{"formula": "a shorted capacitor of polar (Pca21) HfO2 (001) between Mo(110) electrodes", "case": "8 cation planes thick, bcc Mo strained to fit the film, abrupt single-domain model, polarization counted from cubic fluorite, with 1/2 O added and 1/2 H added for each outermost cation at its top interface, polarized away from the top interface, planes counted from the interface that the polarization points away from", "xc": "r²SCAN+rVV10", "remark": "not checked against measurements", "polar cation–anion off-centring along the film normal in cation layer 1 [angstrom]": 0.29, "polar cation–anion off-centring along the film normal in cation layer 2 [angstrom]": 0.29, "polar cation–anion off-centring along the film normal in cation layer 3 [angstrom]": 0.30, "polar cation–anion off-centring along the film normal in cation layer 4 [angstrom]": 0.30, "polar cation–anion off-centring along the film normal in cation layer 5 [angstrom]": 0.30, "polar cation–anion off-centring along the film normal in cation layer 6 [angstrom]": 0.31}
{"formula": "wurtzite Al0.67Sc0.33N(0001) film sandwiched between Ti-terminated TiN(111) electrodes under short-circuit conditions", "case": "8 cation planes thick, ordered alloy with zigzag chains of the rarer cation, rock-salt TiN strained to fit the film, abrupt single-domain model, polarized from bottom to top, with one added N atom in the layer of cation plane 2 from the bottom, one per 55 Å², neutral cell, planes counted from the interface that the polarization points away from", "xc": "r²SCAN+rVV10", "remark": "not checked against measurements; the electrode is strained by up to 5.6%", "polar cation–anion off-centring along the film normal in cation layer 1 [angstrom]": 0.71, "polar cation–anion off-centring along the film normal in cation layer 2 [angstrom]": 0.54, "polar cation–anion off-centring along the film normal in cation layer 3 [angstrom]": 0.51, "polar cation–anion off-centring along the film normal in cation layer 4 [angstrom]": 0.52, "polar cation–anion off-centring along the film normal in cation layer 5 [angstrom]": 0.53, "polar cation–anion off-centring along the film normal in cation layer 6 [angstrom]": 0.53}